DFT results

Formula, System, Functional, Remark, Log10 of the uptake rate on Ru(0001) over that on H-terminated SiC (150 °C), Log10 of the uptake rate on Ru(0001) over that on H-terminated SiC (250 °C), Log10 of the uptake rate on Ru(0001) over that on H-terminated SiC (350 °C)
"bare Ru(0001) versus 4H-SiC(0001), with one H on each top Si atom", "initial uptake of RuO4 with no inhibitor, p_precursor = 10 Pa", transition-state theory on r2SCAN+rVV10 (no better than guessing on published processes), "this method missed its lab check on sticking probabilities; first steps on ideal surfaces, not a film's selectivity; this approach missed its lab check on selectivity; uptake on Ru(0001) may be too high", 6.0, 5.4, 4.9